Computed values

gas-phase dissociative ionization e⁻ + Mn(MeCp)(CO)2 → Mn(CO)2⁺ + MeCp + 2 e⁻
functional: PBE0-D3(BJ)//ωB97X-D3(BJ)
remark: not checked against measurements; a ground state's spin is unsure
thermodynamic threshold energy at 0 K: 9.97 eV

reaction of adsorbed Rh(CH₂CHCH₂)(CO)₂ with adsorbed H to form adsorbed Rh(CO)₂ and CH₃CHCH₂ on silicon-terminated RhSi(011) (MnP-type structure with b < a < c)
functional: harmonic transition-state theory on RPBE//rev-vdW-DF2
remark: only an estimate, as no saddle converged
log10 of the forward rate constant in s⁻¹ at 200 °C, per site at unit coverages: 10.5
log10 of the forward rate constant in s⁻¹ at 300 °C, per site at unit coverages: 11.1
log10 of the forward rate constant in s⁻¹ at 400 °C, per site at unit coverages: 11.4
log10 of the reverse rate constant in s⁻¹ at 300 °C, per site at unit coverages: 2.6

gas-phase reaction MoO2I2 → MoO2I + I
functional: PBE0-D3(BJ)
BDE_298: 281.4 kJ mol⁻¹
entropy of reaction at 298 K and 1 bar: 147 J/(mol K)

the reaction IrF6(g) + 3/2 SiH4(g) → Ir(s) + 3/2 SiF4(g) + 3 H2(g)
functional: RPBE//rev-vdW-DF2
remark: this method missed its lab check, putting depositions too far uphill
ΔE_rxn (electronic): -12.91 eV
Δ_rG at 200 °C, p_i = 1 bar for every gas: -13.98 eV
Δ_rG at 300 °C, p_i = 1 bar for every gas: -14.19 eV
Δ_rG at 400 °C, p_i = 1 bar for every gas: -14.40 eV

the gas-phase dissociative electron attachment e⁻ + TaO(NH2)3 → TaO(NH2)2 + NH2⁻
functional: r2SCAN-D4//ωB97X-D3(BJ)
remark: not checked against measurements
thermodynamic threshold energy at 0 K: 3.77 eV

Pt (111), bare, reaction RuO4 → RuO3* + O*, supercell area 1.07 nm², p_gas = 10 Pa
functional: transition-state theory on optB88-vdW//r2SCAN+rVV10
remark: r2SCAN+rVV10 missed its lab check on sticking probabilities; a structure isn't fully relaxed; its electronic state is in doubt
Arrhenius activation energy referenced to the adsorbed state at 250 °C: 0.66 eV
base-10 logarithm of the unimolecular rate constant from the adsorbed state in s⁻¹ at 250 °C: 6.0
log10 of the rate constant of the reverse reaction in s⁻¹ at 250 °C: 8.2
log10 of the site-normalized forward reaction rate in s⁻¹ at 250 °C, treating the reaction as irreversible: 4.2

polar dissociation of an isolated Ni(CO)₃(PH₃) molecule to Ni(CO)₂(PH₃)⁻ and CO⁺ by electron impact
functional: ωB97M-V//ωB97X-D3(BJ)
remark: not checked against measurements
thermodynamic threshold energy at 0 K: 14.85 eV

4-atom Bi nucleus on H-terminated Si(111) (1 H per top Si), without surface reaction
functional: r2SCAN+rVV10
remark: this method missed its lab check; the flat form isn't level
energy of the heaped or upright form less the flat-lying form: -1.48 eV

clean Si(001)-2×1, calculated in a cell of four dimers, neutral Ge atom on Si's site, lateral cell size 1.18 nm²
functional: rev-vdW-DF2//r2SCAN+rVV10
remark: r2SCAN+rVV10 missed its lab check
segregation energy from the ninth atomic layer to the sixth atomic layer (negative if favourable): 0.00 eV

Σ9 (111)/(-1-15)[1-10] asymmetric tilt grain boundary in CsCl-type IrAl
functional: r2SCAN + Landauer transport
remark: this method missed its lab check on pure metals' clean boundaries; may not be converged
areal resistance: 12.7 fΩ m²
average electron reflection coefficient, incident from the (111) grain: 79.7 %
average electron reflection coefficient, incident from the (1̄1̄5) grain: 80.1 %
area-normalized Landauer conductance: 0.06287 ×10¹⁵ S/m²

gaseous ammonia (NH3), N atom (bonded to 3 H), isolated, in vacuum
functional: r2SCAN+rVV10
interatomic distance between bonded N and H atoms: 1.01 Å

amorphous SiO2 with 4.1 Si-CH3 per nm², O atom (in a molecule with no bond to the surface; bonded to C and Si; one of 3 alike) of intact adsorbed SiPh(OMe)3, coverage 0.69 per nm²
functional: HSE06 ΔSCF on r2SCAN+rVV10 geometries
remark: its lab check passed, but had no case like this; one small patch, and a learned potential made the glass
O 1s XPS binding energy referred to the vacuum level of the surface before adsorption and calibrated to a single measured peak: 536.99 eV
oxygen 1s core-electron binding energy shift (ΔCEBE) from the same level in the substrate: -0.29 eV

an adlayer of ScCp on Al/Sc-terminated Al3Sc(111), 2.03 nm² cell
functional: rev-vdW-DF2
remark: not checked against measurements
average formation energy per adsorbate with respect to solid Sc, CH₄ gas and H₂ gas, 0.5 adsorbates/nm²: 3.56 eV
average formation energy per adsorbate with respect to solid Sc, CH₄ gas and H₂ gas, 1.0 adsorbates/nm²: 3.53 eV
average formation energy per adsorbate with respect to solid Sc, CH₄ gas and H₂ gas, 1.5 adsorbates/nm²: 3.53 eV
average formation energy per adsorbate with respect to solid Sc, CH₄ gas and H₂ gas, 2.0 adsorbates/nm²: 3.54 eV
average formation energy per adsorbate with respect to solid Sc, CH₄ gas and H₂ gas, 2.5 adsorbates/nm²: 3.55 eV
average formation energy per adsorbate with respect to solid Sc, CH₄ gas and H₂ gas, 3.0 adsorbates/nm²: 3.57 eV

gas-phase reaction Mo(cyclo[CH2CHCHCHCHCHCH])(CO)2 + SiH(OSiH3)3 → MoH(cyclo[CH2CHCHCHCHCHCH])(Si(OSiH3)3)(CO)2, second reactant: a molecular model of a hydride; surface modeled: silica
functional: r2SCAN-D4//ωB97X-D3(BJ)
remark: not checked against measurements; the bond is only partly broken in the product
Δ_rH(298 K): -122.8 kJ mol⁻¹

unsupported (211) nanosheet comprising 4 cationic layers of antipolar Pbca-HfO₂, indices based on a 10.0 × 5.2 × 5.0 Å unit cell, bare surfaces
functional: r2SCAN+rVV10
remark: not checked against measurements
average bond distance in metal layer 1 counting inward from the surface (mean of top and bottom): 2.110 Å
average bond distance in metal layer 2 counting inward from the surface (mean of top and bottom): 2.131 Å

decomposition of chemisorbed or physisorbed CH₃C(C)CH₃ to surface-bound CH₃C(C)CH₂ and H on Al/Ni-terminated NiAl(110)
functional: harmonic transition-state theory on optB88-vdW//rev-vdW-DF2
remark: the same calculation in rev-vdW-DF2 missed its lab check on barriers; the surface itself rearranges
log10 of the forward rate constant in s⁻¹ at 200 °C: -0.6
log10 of the forward rate constant in s⁻¹ at 300 °C: 1.5
log10 of the forward rate constant in s⁻¹ at 400 °C: 2.9
log10 of the reverse rate constant in s⁻¹ at 300 °C, per site at unit coverages: 6.8

W (110), bare, methoxo(methyl)bis(methylcyclopentadienyl)hafnium adsorbed on a full inhibitor layer of aniline (bound by aniline → C6H6N* + ½ H2; 2.0 per nm²), slab cell with a surface area of 1.48 nm²
functional: r2SCAN+rVV10
remark: not checked against measurements
adsorption energy for molecular (undissociated) adsorption, negative if favourable: -1.13 eV

oxygen vacancy occupied by two hydrogen atoms in low-density amorphous InGaZnO₄ (5.53 g/cm³), avg. over sites
functional: r2SCAN meta-GGA
remark: a learned potential made the glass; not checked against measurements; the RPA puts such levels lower in energy
E_c − ε(0/2+): -0.49 eV
thermodynamic transition level ε(+2/0) measured downwards from the CBM, after any downhill hop in each charge state: -0.49 eV

bare TiN(100), reaction [C6H13S]* + Ru(tmm)(CO)3 → [C6H13S]Ru(tmm)(CO)2* + CO (Ru(tmm)(CO)3 = tricarbonyl(trimethylenemethane)ruthenium) at a full inhibitor layer of hexanethiol (bound by HexSH → C6H13S* + ½ H2; 5.6 per nm²), 1.78 nm² cell, gas at 10 Pa
functional: transition-state theory on rev-vdW-DF2//r2SCAN+rVV10
remark: not checked against measurements; from a constrained structure, not a true saddle; its electronic state is in doubt; with estimated vibrations
Arrhenius activation energy referenced to the adsorbed state at 250 °C: 6.87 eV
base-10 logarithm of the unimolecular rate constant from the adsorbed state in s⁻¹ at 250 °C: -54.9

amorphous oxide of Ga and Zn in the atomic ratio 1:2, O atom (bonded to 2 Ga and 1 Zn at 1.85 to 2.05 Å), defect-free, melt-quenched sample 2
functional: LAK on r2SCAN geometries
remark: such values missed their lab check; a learned potential made the glass
¹⁷O quadrupolar coupling constant C_Q: 5.18 MHz

hydroxylated monoclinic ZrO₂(1̄11) with 4.5 bridging OH nm⁻², reaction [C6H6N]* + Ru(EtCp)2 → EtCp* + [C6H6N]Ru(EtCp)* (Ru(EtCp)2 = bis(ethylcyclopentadienyl)ruthenium) at a full inhibitor layer of aniline (bound by aniline + OH* → C6H6N* + H2O; 2.3 per nm²), supercell area 1.33 nm², p_gas = 10 Pa
functional: transition-state theory on r2SCAN+rVV10
remark: not checked against measurements; from a constrained structure, not a true saddle; the product can fall back, so it assumes a further step that takes 1 s; with estimated vibrations
common logarithm of the net per-site reaction rate in s⁻¹ at 150 °C, competition from other reactions ignored: -26.0
common logarithm of the net per-site reaction rate in s⁻¹ at 250 °C, competition from other reactions ignored: -23.9
common logarithm of the net per-site reaction rate in s⁻¹ at 350 °C, competition from other reactions ignored: -22.4

5-layer stack of WS2 in AbA CaC AbA BaB AbA stacking, bottom-up stacking notation, uppercase anions
functional: rev-vdW-DF2 with spin-orbit coupling
remark: not checked against measurements
⟨φ⟩_2 − ⟨φ⟩_1 (layer averages of the electrostatic potential at the atoms, numbered from the lowest layer): 68.0 mV
⟨φ⟩_3 − ⟨φ⟩_2 (layer averages of the electrostatic potential at the atoms, numbered from the lowest layer): -60.3 mV
⟨φ⟩_4 − ⟨φ⟩_3 (layer averages of the electrostatic potential at the atoms, numbered from the lowest layer): -1.0 mV
⟨φ⟩_5 − ⟨φ⟩_4 (layer averages of the electrostatic potential at the atoms, numbered from the lowest layer): -8.2 mV

BN (F-43m), interstitial C, charge +1, 1 unpaired electron, no free-carrier scattering, 1e20 defects/cm³
functional: HSE06 (partly with r2SCAN force constants) + T-matrix and Boltzmann transport
remark: the same calculation in r2SCAN missed its lab check on dopants that give free carriers; the defect's scattering is probably a little low; leaves out scattering by the defect's spin or reorientation; from a small supercell, whose images affect the defect strongly
lattice contribution to the thermal conductivity at 200 K: 753 W/(m K)
lattice contribution to the thermal conductivity at 400 K: 330 W/(m K)
lattice contribution to the thermal conductivity at 600 K: 269 W/(m K)

COH adsorbed on Al-terminated theta-CuAl₂(001)
functional: RPBE//rev-vdW-DF2
remark: the same calculation in rev-vdW-DF2 missed its lab check
formation energy E_f with respect to gaseous CH₄, H₂O and H₂: 2.43 eV